Calculated properties

Within PBEsol, the band of the bend of CH bonded to two C and Hf (mixed with the C-C stretch of CH bonded to two C and Hf; the 4th highest in wavenumber of 6 such; 4 modes per cell) at the reacting site before the step O-Hf(C5H5)2Cl* + H2O → O-Hf(C5H5)2(OH)* + HCl (earlier: HfCp2Cl2 binds at O-H and loses Cl as HCl) on α-cristobalite SiO2(101) with 4.9 single silanols per nm² (1.6 nm² cell) (remark: not checked against measurements; rough, from few k-points) is found to have an infrared intensity (per cell, summed over both in-plane directions) of 52 km/mol.